Calculated properties

rutile TiO2 with 2 Sc for Ti and 1 Mo for Ti in 8 formula units, lowest arrangement found, stress-free, space group Imm2, the ideal rutile cell's axes a ≤ b
functional: DFT (LDA)
remark: the same calculation in PBEsol on the r2SCAN+rVV10 structure missed its lab check
high-frequency dielectric constant along a: 6.17
high-frequency relative permittivity ε∞ in the b direction: 6.17
c-axis electronic dielectric constant: 6.93

bare Mo(110), MoOF4 adsorbed on a full inhibitor layer of acetylacetone (enol) (bound by Hacac → C5H7O2* + ½ H2; 3.3 per nm²), less one molecule per cell,, 1.54 nm² cell, gas at 10 Pa
functional: transition-state theory on rev-vdW-DF2//r2SCAN+rVV10
remark: not checked against measurements; its electronic state is in doubt; with estimated vibrations
log10 of the equilibrium fractional coverage of the molecular (non-dissociated) precursor state at 400 °C, ignoring its reactions: 0.0

gas-phase dissociation HfI(NMe2)3 → Hf(NMe2)3 + I
functional: PBE0-D3(BJ)//ωB97X-D3(BJ)
remark: not checked against measurements
ΔE_diss(0 K): 4.26 eV

Cu3Ge (space group Pmmn), slip by [010] on (001), between atomic planes 1.48 Å apart, axes b < c < a
functional: DFT (r2SCAN)
remark: not checked against measurements
unstable stacking fault energy γ_usf with relaxation only normal to the slip plane: 1246 mJ/m²
u_max/u_slip on the γ-line, with relaxation only perpendicular to the slip plane: 0.5
peak restoring shear stress from the GSFE curve, normal-only relaxation: 11.13 GPa